Calculated properties

Formula & Space group & Case & Method & Result \\
\hline
Sc3C2Br & P-3m1 & on the lattice of Sc3C2Cl & WC & calculated band gap 0.33 eV \\
Mg5Cd3Se8 & P222 & - & PET-MAD-S 1.6 (machine-learned potential) & shear modulus (Hill average) 17.21 GPa; Young's modulus (Hill average) 46.12 GPa \\